DFT results

Q: What does SG4 give for the NiBi₄ (100) surface [No. 125] (13.0 Å film)?
A: The WF is 3.71 eV.